compound, symmetry, theory, result
rhombohedral Ni3AgZn4, No. 166, DFT-r2SCAN, nearest neighbours (Ni–Zn) 2.42 Å; nearest neighbours (Ag–Zn) 2.58 Å
orthorhombic Ni3Pt2, No. 43, DFT-r2SCAN, nearest neighbours (Ni–Ni) 2.48 Å; nearest neighbours (Ni–Pt) 2.53 Å